DFT results

We ran r²SCAN+rVV10 on a bilayer of GaSe-type Ga2SSe (Se-Ga-Ga-S from the bottom) on PtSe2 sliding from AbC AccA to AbC BaaB stacking (sites lettered from the bottom, anions in capitals, strained to a common lattice) (remark: not checked against measurements; the shear stress is rough) and found that its peak interlayer shear stress (out of AbC BaaB stacking) is 352 MPa.

When a surface Ti atom (bonded to 6 N, and to N of the adsorbate; 0.8 Å below the adsorbate-free surface's top heavy atom) beside adsorbed atomic N on TiN(111), with a full layer of NH in the places of the next N (coverage 1.08 per nm²) is calculated with PBEsol ΔSCF on r²SCAN+rVV10 geometries (remark: its lab check passed, but had no case like this; an idealized termination; its calibration, in a metal, may not carry over; a bond of the surface opens), the binding energy of the Ti 2p3/2 photoemission line (zero at the Fermi level, calibrated using one measured line) is 454.87 eV.

We ran HSE06 on Ni incorporated on the Si sublattice in zinc-blende Si0.5Ge0.5 (F-43m) (an ordered alloy, in its lowest form at each charge) (remark: the spin is unsure; not checked against measurements) and found that its ΔV_rel (q = -1, E_F = E_V) is -3.8 Å³, its defect relaxation volume in charge state -1 at E_F = E_CBM is -1.0 Å³, its lower bound over defect orientations of the formation energy change per unit tensile biaxial strain in the (001) plane, charge -1, Fermi level at VBM is -89 meV/%, its max. slope of formation energy vs. (001) biaxial tensile strain across orientational variants of the defect, q = -1, E_F = VBM is 84 meV/%, its lowest slope of formation energy vs. tensile strain among defect orientations, uniaxial stress along [110], charge -1, Fermi level at the valence band maximum is -77 meV/% and its max. dE_f/dε over orientations (uniaxial stress ∥ [110], tensile ε > 0, q = -1, E_F = E_VBM) is 40 meV/%.

We ran r²SCAN+rVV10 on the band of the bend of OH bonded to Si (mixed with the Si-O stretch of OH bonded to Si; motion of the slab's own bonds; 2 modes per cell) at the reacting site before the step O-H* + SiMe3(NEt2) → O-SiMe2(NEt2)* + CH4 on α-cristobalite SiO2(101) with 4.9 single silanols per nm² (1.6 nm² cell) and found that its proportion of the band due to the named motion is 62 %.

When the band of the bend of SiH bonded to three Si (4 modes per cell) beside the reacting site before the step SiHCl3(g) → SiHCl2* + Cl* (at two bonded surface atoms (bare Ge and bare Ge)) on otherwise hydrogen-terminated Si(110) surface (1.3 nm² cell) is calculated with rev-vdW-DF2, the harmonic freq. (intensity-weighted avg.) is 600 1/cm.

When O_i defect in amorphous In-Ga-Zn oxide, cation ratio In:Ga:Zn = 2:1:2 (at a site where it rests at charge 0 as a peroxide ion, with O bonded to Zn at 2.10 Å, In at 2.20 Å, In at 2.23 Å, and O bonded to In at 2.30 Å, In at 2.41 Å, In at 2.44 Å) is calculated with HISS (remark: a learned potential made the glass; not checked against measurements, and a related check on crystals missed; a single hole may be bound too weakly; one site in one model), the E_c − ε(0/−1) is 0.60 eV, the E_c − ε(−1/−2) is 2.09 eV, the ε(0/−1) − E_v is 2.69 eV and the ε(−1/−2) − E_v is 1.21 eV.

When a Ga atom (with a share of the trapped electrons; neighbours O at 1.89, 1.93 and 1.94 Å; nearest metal Zn at 2.36 Å; 2.61 Å from the defect) at interstitial H (charge -1; as a hydroxyl; nearest metals Zn at 2.4 Å, Ga at 2.4 Å, Ga at 2.6 Å, Ga at 2.8 Å and Zn at 3.1 Å) in a-InGaZnO (In:Ga:Zn = 1:3:6) is calculated with r²SCAN ΔSCF (remark: not checked against measurements; a learned potential made the glass; metals trap two of the electrons, and in HSE06 such forms are almost never as stable as charge +1; without the cell's charged background, about 0.2 eV higher per unit of positive charge), the ΔBE(Ga 2p) relative to the Ga mean in the defect-free film is -0.57 eV.

We ran HSE06 ΔSCF on r²SCAN+rVV10 geometries on a B atom (bonded to 3 H, and to O of the surface) of intact adsorbed BH3 on amorphous HfO2 with a surface OH density of 6.7 nm⁻² (coverage 0.84 per nm²) (remark: not checked against measurements; one small patch, and a learned potential made the glass) and found that its ΔBE(B 1s) vs. gas-phase BH3 (reference B bonded to 3 H) is -3.80 eV.

When the reaction O-H* + Hf(NMe2)4 → O-Hf(NMe2)3* + HNMe2 (first ligand exchange) on hydroxylated rutile SnO2(110), with 4.7 terminal OH and 4.7 bridging OH per nm² (1.29 nm² cell) is calculated with rev-vdW-DF2//r²SCAN+rVV10 (remark: not checked against measurements; charge probably enters the slab's conduction band, so it's sensitive to the k-mesh and method; sensitive to the slab's thickness), the overall reaction energy, from separated reactants to separated products is -1.63 eV and the E_des (product) is 0.26 eV.

When Sc incorporated on the Si sublattice complexed with an O interstitial in 4H-carborundum (4H polytype, charge 0, spin 1/2, on the quasi-cubic site of Si, about Cs symmetry) is calculated with DD-PBE0 on HSE06 geometries, the total spin population on the C atoms is 0.79 electrons, the total spin population on the O atoms is 0.08 electrons, the total spin population on the Sc atoms is 0.07 electrons and the total spin population on the Si atoms is 0.06 electrons.

We ran HSE06-D3(BJ)//r²SCAN+rVV10 on the etch step *In + *OH + HF(g) → *In-F + H2O(g) (HF turning OH into H2O, with its F going to In; once the site has reacted with 1 HF) on a-InGaZnO4 surface, no adsorbates (1.16 nm² cell) (remark: not checked against measurements; a higher saddle may lie on the way; one patch of a glass that a learned potential made) and found that its largest cumulative energy rise from any state to a later one on the reaction and desorption pathway is 0.40 eV.

When polar orthorhombic (Pca21) HfO2 with Ce on 12.5% of the cation sites ((001) film at -2% biaxial strain, one quasi-random Hf28Ce4O64 cell, uniform polarization reversal with the polar and spacer layers swapping roles) is calculated with r²SCAN+rVV10, the average volume per cation in the transition-state structure is 33.17 Å³ and the calculated E_g (at the transition state) is 2.58 eV.

We ran r²SCAN ΔSCF on r²SCAN+rVV10 geometries on an S atom (in SH; bonded to H, and to In of the surface) of the adsorbed product of the step H2S → SH* + H* (H2S dissociates at a bond to H) on clean InAs(110) (coverage 0.64 per nm²) (remark: not checked against measurements; the product may have lower forms) and found that its ΔBE(S 2p3/2) vs. gas-phase H2S (reference S bonded to 2 H) is -4.19 eV, its S 2p3/2 initial-state shift vs. S bound to 2 H in H2S(g) is -0.98 eV and its S 2p3/2 final-state shift (screening part only) vs. S bonded to 2 H in H2S(g) is -3.21 eV.

When O interstitial at the asymmetric Σ75 (3 -4 0)/(2 -11 10) grain boundary in fcc Ir (misorientation 52.2°) (site ranked 94 of 132 from the most stable by a learned potential, 0.9 solute atoms per nm²) is calculated with r²SCAN + Landauer transport (remark: this method missed its lab check on pure metals' clean boundaries; the solute changed the boundary's structure), the RA_doped − RA_clean is 0.055 fΩ m², the specific resistance is 0.642 fΩ m², the mean electron reflectivity seen from the (3 -4 0) grain is 56.9 %, the mean electron reflectivity seen from the (2 -11 10) grain is 56.2 % and the areal Landauer conductance is 0.8801 ×10¹⁵ S/m².

We ran r²SCAN with semicore states on an O atom (bonded to 3 Ga at 1.82 to 1.99 Å) in amorphous Ga-Zn oxide (Ga:Zn = 5:1) (defect-free, quenched sample 8) (remark: such values missed their lab check; a learned potential made the glass) and found that its ¹⁷O quadrupole coupling C_Q (eQV_zz/h) is 5.98 MHz.

When O2* dissociation to 2 O* on CO/Ru(0001) at a coverage of 5.9 CO/nm² (1.02 nm² cell) is calculated with harmonic transition-state theory on optB88-vdW//rev-vdW-DF2 (remark: the same calculation in rev-vdW-DF2 missed its lab check on clean surfaces' barriers; an adsorbed state may be short-lived; no saddle, as the path falls straight to the products), the log10 of the forward rate constant in s⁻¹ at 200 °C is 12.0, the log10 of the forward rate constant in s⁻¹ at 300 °C is 12.1 and the log10 of the forward rate constant in s⁻¹ at 400 °C is 12.2.

We ran HSE06 ΔSCF on r²SCAN geometries on an O atom (neighbours Ga at 2.02 Å (which has 5 O), Ga at 2.02 Å (5 O), In at 2.11 Å (5 O), In at 2.36 Å (6 O); 3.03 Å from the defect) at an O vacancy (charge 0; the missing O was bonded to 2 In and 2 Ga; nearest metals In at 1.8 Å, Ga at 1.8 Å, In at 2.1 Å, Ga at 2.3 Å and Ga at 3.7 Å) in In-Ga-O in the amorphous phase (In:Ga at. ratio 2:1) (remark: not checked against measurements; a learned potential made the glass) and found that its ΔBE(O 1s) relative to the O mean in the defect-free film is -0.12 eV.

We ran transition-state theory on rev-vdW-DF2//r²SCAN+rVV10 on the etch step SF6(g) → 3 F (each on 1 Ni) + SF3 (near the surface, with no covalent bond to it), where the SF3 is held as a cation (SF6 breaking its S-F bond) on bare Ni(111) surface (0.83 nm² cell) (remark: not checked against measurements) and found that its log10 of the rate per vacant site in s⁻¹ for barrier crossing from the gas phase, 1 Torr and 25 °C is 1.8, its log10 of the rate per vacant site in s⁻¹ for barrier crossing from the gas phase, 1 Torr and 250 °C is 2.7, its log10 of the rate per vacant site in s⁻¹ for barrier crossing from the gas phase, 1 Torr and 600 °C is 3.5, its log10(k/s⁻¹) from the adsorbed state at 25 °C is 9.6 and its log10(k/s⁻¹) from the adsorbed state at 250 °C is 11.3.

We ran rev-vdW-DF2 on an ordered monolayer of the phosphonic acid C7H9O3P (R-PO(OH)2 → RPO3H* + ½ H2, R = benzyl) on pristine Al(111) (4.84 molecules per nm², 2 per cell) (remark: this kind of calculation missed its lab check) and found that its height of the monolayer's topmost atom above that of the uncoated surface, excluding hydrogen atoms is 8.3 Å.

When Sc at the Σ13 (510) symmetric tilt grain boundary about [001] in bcc Mo (substituting for Mo 3.0 Å from the boundary plane, one solute atom per 0.76 nm²) is calculated with r2SCAN (remark: this method missed its lab check), the solute segregation energy, referenced to a substitutional site in bulk Mo (negative values favour segregation) is 0.28 eV.

We ran PBEsol on cobalt metal (Co) (P6_3/mmc) (in biaxial tension in (0001), equal strains in the plane, free along its normal) and found that its lowest phonon frequency at 10% biaxial strain (small-supercell wavevectors, translational modes excluded, negative if imaginary) is 1.43 THz.

When Ge incorporated on the Al sublattice complexed with Ti incorporated on the Al sublattice in wurtzite aluminium nitride (charge +1, spin 1/2, about Cs symmetry, nucleus: Al with 4 N at 1.85 to 1.94 Å, 3.19 Å from the atom with the most spin, mean of 2 alike) is calculated with HSE06 (remark: the isotropic part lacks core polarization), the ²⁷Al isotropic hyperfine coupling constant is 4.66 MHz and the ²⁷Al anisotropic hyperfine constant b (A∥ = a + 2b) is 0.60 MHz.

When interstitial oxygen at an intrinsic stacking fault on the (111) plane of gold (Au) (Fm-3m) is calculated with r²SCAN (VASP) (remark: not checked against measurements), the ΔE_seg, most favourable site in the fault, negative values favouring segregation is -0.016 eV.

We ran optB88-vdW on rev-vdW-DF2 geometries on an ordered monolayer of the amine C10H6F17N (R-NH2 → RNH2*, R = 1H,1H,2H,2H-perfluorodecyl) on clean MgO(100) surface (remark: not checked against measurements; a small difference, which magnifies errors) and found that its grafting energy per additional molecule between grafting densities of 2.84 and 3.25 nm⁻² (negative = favourable) is -0.7 eV and its grafting energy per additional molecule between grafting densities of 3.25 and 3.79 nm⁻² (negative = favourable) is -2.2 eV.